Calculated properties

Formula  Space group  System  measured  Theory  Result
MgCu3O4  Amm2  on the lattice of MgSn3O4  -  rev-vdW-DF2  mean nearest-neighbour distance 1.923 Å; mean distance between the copper site and the 4 closest atoms 1.939 Å
orthorhombic ordered In0.5Ga0.5Te  I222, orthorhombic  (010)-plane biaxial strain: +2%, cell clamped out of plane  -  PBEsol  mean nearest-neighbour distance 2.881 Å; shortest Te–X distance (X in the first shell) 2.672 Å; longest Te–X distance (X = first-shell neighbor) 2.830 Å
tetragonal TiMn4Al8 intermetallic  I4/mmm, tetragonal  sheared by +2.25% between the [110] and [001] axes  -  PBE  mean nearest-neighbour distance 2.526 Å; shortest Mn–X distance (X in the first shell) 2.439 Å; longest Mn–X distance (X = first-shell neighbor) 2.601 Å
HfC  Fm-3m  on the lattice of TiC  -  PBE  mean nearest-neighbour distance 2.167 Å; mean distance between the hafnium site and the 6 closest atoms 2.167 Å
B2 AuCd  Pm-3m, cubic  -  a = 3.323 Å (β1 (B2), stable above 60-80 °C)  PBEsol  mean nearest-neighbour distance 2.876 Å; a-axis length 3.321 Å; mean distance between the cadmium site and the 8 closest atoms 2.876 Å
tetragonal ordered Hf0.25Zr0.75O2  P-4m2, tetragonal  sheared by +5.4% between the [110] and [001] axes  -  PBEsol  mean nearest-neighbour distance 2.066 Å; shortest Hf–X distance (X in the first shell) 2.056 Å; longest Hf–X distance (X = first-shell neighbor) 2.071 Å
trigonal ordered In0.25Ga0.75N  P3m1, trigonal  uniaxially strained by -2.4% along [0001], zero transverse strain  -  PBE  mean nearest-neighbour distance 1.963 Å; shortest Ga–X distance (X in the first shell) 1.922 Å; longest Ga–X distance (X = first-shell neighbor) 1.997 Å
monoclinic LiAg3Cl4 (lithium silver chloride)  C2/m, monoclinic  (001)-plane biaxial strain: +3%, cell clamped out of plane  -  PBE  mean nearest-neighbour distance 2.736 Å; shortest Li–X distance (X in the first shell) 2.693 Å; longest Li–X distance (X = first-shell neighbor) 2.759 Å
tetragonal ordered Mg0.25Zn0.75Te  I-42m, tetragonal  uniaxially strained by +1.6% along [110], zero transverse strain  -  PBEsol  mean nearest-neighbour distance 2.660 Å; shortest Te–X distance (X in the first shell) 2.638 Å; longest Te–X distance (X = first-shell neighbor) 2.788 Å
rhombohedral HfTa2WC4 (hafnium tantalum tungsten carbide)  R3m, rhombohedral  (0001)-plane biaxial strain: -3%, cell clamped out of plane  -  r2SCAN  mean nearest-neighbour distance 2.181 Å; shortest C–X distance (X in the first shell) 2.153 Å; longest C–X distance (X = first-shell neighbor) 2.233 Å
tetragonal Ti2Pd intermetallic  I4/mmm, tetragonal  lattice fixed to that of Hf2Pd  -  PBE  mean nearest-neighbour distance 2.921 Å; mean distance between the titanium site and the 14 closest atoms 3.141 Å
gallium selenide (GaSe)  -  2D sheet, uniaxially strained by +0.5% along a shortest lattice vector  -  PBE  mean nearest-neighbour distance 2.483 Å; thickness excluding van der Waals radii 4.815 Å; shortest Ga–X distance (X in the first shell) 2.470 Å; longest Ga–X distance (X = first-shell neighbor) 2.500 Å; in-plane transverse strain -0.115 %
clinoenstatite (magnesium metasilicate)  -  (010)-plane biaxial strain: +1.6%, cell clamped out of plane  -  r2SCAN  mean nearest-neighbour distance 1.700 Å; shortest O–X distance (X in the first shell) 1.594 Å; longest O–X distance (X = first-shell neighbor) 1.682 Å
trigonal CdSSnTe  P3m1, trigonal  lattice fixed to that of CdHgSTe  -  PBEsol  mean nearest-neighbour distance 2.687 Å; mean distance between the tin site and the 4 closest atoms 2.916 Å
tetragonal TmZrSb (thulium zirconium antimonide)  I4/mmm, tetragonal  uniaxially strained by +3.6% along [110], zero transverse strain  -  PBEsol  mean nearest-neighbour distance 3.056 Å; shortest Tm–X distance (X in the first shell) 3.090 Å; longest Tm–X distance (X = first-shell neighbor) 3.199 Å
cubic Cs2NaAlCl6 (cesium sodium aluminum chloride)  Fm-3m, cubic  (001)-plane biaxial strain: -3%, cell clamped out of plane  -  PBEsol  mean nearest-neighbour distance 2.586 Å; shortest Cl–X distance (X in the first shell) 2.304 Å; longest Cl–X distance (X = first-shell neighbor) 2.339 Å